crystal, symmetry, system, theory, result
As2Ga3P, "Imm2, No. 44", -, HSE03, calculated Eg 1.68 eV
C3NbTaTi(010), "Imm2, No. 44", film thickness 6.6 Å, PBEsol, E_vac − EF 3.58 eV